PET-OMat-S (machine-learned potential) gives MoNb4Ta4 (I4/mmm) a minimum optical phonon frequency ω_min at the Γ point (imaginary modes negative) of 87.45 cm^-1. MACE-MPA-0 (machine-learned potential) gives La3Y5Sb8 (R-3m) a minimum optical phonon frequency ω_min at the Γ point (imaginary modes negative) of 61.38 cm^-1.